Computed values

| compound | symmetry | theory | cell volume per atom [Å3/atom] |
|---|---|---|---|
| TiMoAl2 | #44 | r²SCAN+D3(BJ)-ATM | 15 |